Simulation summary

Calculations on CH$_{2}$C* → CH$_{2}$* + C* on Rh(111) with rev-vdW-DF2 yield a d$_{TS}$(C–C) of the breaking bond of 1.95 Å, a modulus of the imaginary harmonic frequency of the transition structure on a rigid slab of 395 cm^-1, a net adsorbate charge at the transition state from Bader analysis of -0.47 e and a change in forward activation energy on including zero-point energy of -0.09 eV. Calculations on the elementary step CH$_{2}$CH* + * → CH$_{2}$* + CH* on Ru(0001) with rev-vdW-DF2 yield a d$_{TS}$(C–C) of the breaking bond of 1.93 Å, a modulus of the imaginary harmonic frequency of the transition structure on a rigid slab of 478 cm^-1, a net adsorbate charge at the transition state from Bader analysis of -0.66 e and a change in forward activation energy on including zero-point energy of -0.09 eV. With rev-vdW-DF2, we obtain for the reaction CCCHCHCCC* → CCHCHCC* + C2* on Mo(110) (remark: the saddle has no imaginary mode on a rigid slab) a d$_{TS}$(C–C) of the breaking bond of 2.22 Å, a net adsorbate charge at the transition state from Bader analysis of -3.19 e and a change in forward activation energy on including zero-point energy of -0.05 eV. With rev-vdW-DF2, we obtain for the reaction CCN* → CN* + C* on the Si-terminated tetragonal MoSi$_{2}$(112) surface a d$_{TS}$(C–C) of the breaking bond of 2.12 Å, a modulus of the imaginary harmonic frequency of the transition structure on a rigid slab of 270 cm^-1, a net adsorbate charge at the transition state from Bader analysis of -2.59 e and a change in forward activation energy on including zero-point energy of -0.07 eV.